PBEsol predicts that rhombohedral PbReF₆ in R3̄m has a formation energy from the elements of -2.12 eV/atom.